Within MACE-MPA-0 (machine-learned potential), Rh3 Ti2 Y1(110) surface [P4/mmm] (8.7 Å slab) is found to have a surface energy γ of 1.31 J m⁻². Within MACE-MPA-0 (machine-learned potential), the (110) surface of TiNiAl2 [P4/mmm] (4.0 Å film) is found to have a surface energy γ of 1.66 J m⁻². The (100) surface of NaCaClBr2 [Cmcm] (8.2 Å film) was studied in PBEsol, where its surface energy γ equals 0.36 J m⁻². Pd1 V1(100) surface [Pnma] (9.2 Å slab) was studied in HSE06 (remark: doubtful: it includes the strain energy of another functional's geometry), where its surface energy γ equals 0.49 J m⁻². Within SevenNet-l3i5 (machine-learned potential), the (100) surface of La2GeS5 [Pbam] (7.7 Å film) is found to have a surface energy γ of 0.41 J m⁻². Within HSE06, Ni1 Si2 V2(001) surface [C2/m] (22.8 Å slab) (remark: doubtful: it includes the strain energy of another functional's geometry) is found to have a surface energy γ of 2.72 J m⁻². Within r²SCAN, ordered In₀.₅Al₁.₅NP(112̄0) surface [P3m1] (3.5 Å slab) is found to have a surface energy γ of 0.21 J m⁻². Within PET-MAD-S 1.6 (machine-learned potential), Hf₂AlC MAX phase(101̄0) surface [P6₃/mmc] (14.0 Å slab) is found to have a surface energy γ of 2.69 J m⁻². Within optB86b-vdW, Au1 Cu2(001) surface [I4₁/amd] (5.7 Å slab) (remark: doubtful: it includes the strain energy of another functional's geometry) is found to have a surface energy γ of 1.36 J m⁻². As3 Ta1 W1(100) surface [C2/m] (5.5 Å slab) was studied in PET-MAD-S 1.6 (machine-learned potential), where its surface energy γ equals 0.74 J m⁻². Within PBEsol, Bi1 Br1 Ca1 S2(100) surface [C2/m] (13.2 Å slab) is found to have a surface energy γ of 0.39 J m⁻². Sb1 Sc1 Se1(110) surface [P4/nmm] (13.4 Å slab) was studied in HSE06 (remark: doubtful: it includes the strain energy of another functional's geometry), where its surface energy γ equals 0.44 J m⁻². Ir2 Mo1 Ti3(100) surface [Cmmm] (6.5 Å slab) was studied in PET-OMat-S (machine-learned potential), where its surface energy γ equals 2.40 J m⁻². Al2 As2 Ga1 Sb1(010) surface [Imm2] (18.5 Å slab) was studied in r²SCAN+D3(BJ)-ATM, where its surface energy γ equals 0.98 J m⁻². ordered Sc₀.₅In₀.₅N(010) surface [Pmc2₁] (18.3 Å slab) was studied in PBEsol, where its surface energy γ equals 1.37 J m⁻². Within HSE06, Cu2 In4 Sr3(110) surface [C2/m] (4.3 Å slab) (remark: doubtful: it includes the strain energy of another functional's geometry) is found to have a surface energy γ of 0.65 J m⁻². Within r²SCAN+SOC, Ag1 Cu9(100) surface [Cmmm] (7.3 Å slab) (remark: doubtful: it includes the strain energy of another functional's geometry) is found to have a surface energy γ of 1.60 J m⁻². Ba1 F4 Mn1(010) surface [Cmc2₁] (7.5 Å slab) was studied in HSE06 (remark: not the ground state), where its surface energy γ equals 0.30 J m⁻². Al4 Cu1 Ni2 Pt1(110) surface [P4mm] (6.2 Å slab) was studied in PBEsol, where its surface energy γ equals 1.50 J m⁻². ordered Hg₀.₂Zn₀.₈Te(100) surface [I4̄m2] (6.5 Å slab) was studied in PBEsol, where its surface energy γ equals 0.31 J m⁻². Au4 Ti1(101) surface [I4/m] (10.1 Å slab) was studied in PET-OMat-S (machine-learned potential), where its surface energy γ equals 1.35 J m⁻². Within LDA, ordered In₀.₈Al₀.₂P(100) surface [I4̄m2] (4.1 Å slab) is found to have a surface energy γ of 0.74 J m⁻². Within r²SCAN, Sr1 Zn3(100) surface [Pmmn] (6.4 Å slab) is found to have a surface energy γ of 0.79 J m⁻². Cu2 Sr2 Zn1(100) surface [Immm] (4.2 Å slab) was studied in HSE06 (remark: doubtful: it includes the strain energy of another functional's geometry), where its surface energy γ equals 0.56 J m⁻².